{"compound": "Ti₅Si₂Sb₂", "space_group": "No. 64", "method": "r²SCAN+rVV10", "K0 [GPa]": 126}